Task: estimate the r²SCAN+rVV10+SOC result for SrZnInCd2 in C2.
Answer: density of states within about 0.4 eV of the Fermi level 0.436 states/eV per atom

Task: estimate the r²SCAN+D3(BJ) result for 1T-PtSe2 in P-3m1.
Answer: density of states within about 0.4 eV of the Fermi level 0.189 states/eV per atom and highest zone-centre vibration of the computed cell 228.5 cm⁻¹

Task: estimate the DFT (PBEsol) result for CuCdZnO3 in P-3m1.
Answer: density of states within about 0.4 eV of the Fermi level 0.407 states/eV per atom, spin polarisation near the Fermi level -67.14 % and largest spin moment on one atom 0.583 μB

Task: estimate the optB88-vdW result for MgZn3Zr4Rh4 in I4mm (-1.6% uniaxial strain along [001]).
Answer: density of states within about 0.4 eV of the Fermi level 0.618 states/eV per atom

Q: What does optB86b-vdW give for Ga2BiSbS8 in Cmmm?
A: The density of states within about 0.4 eV of the Fermi level is 0.497 states/eV per atom.

Task: estimate the DFT (PBEsol) result for Hf2TaNbSi2 in Immm (remark: doubtful: it relaxed to a cell whose proportions differ from the given one's by over 8%).
Answer: density of states within about 0.4 eV of the Fermi level 0.485 states/eV per atom and highest zone-centre vibration of the computed cell 373.7 cm⁻¹

Q: What does mBEEF give for RuCo2NiSi8 in P4/mmm (+1% biaxial strain in the (001) plane) (remark: doubtful)?
A: The density of states within about 0.4 eV of the Fermi level is 0.336 states/eV per atom.

Q: What does DFT (PBEsol) give for Ge13C in I-4m2 (+2% biaxial strain in the (001) plane, other dimensions held)?
A: The density of states within about 0.4 eV of the Fermi level is 0.118 states/eV per atom, the energy relative to the unstrained cell is 8.699 meV/atom and the mean in-plane stress, positive in tension is 3.126 GPa.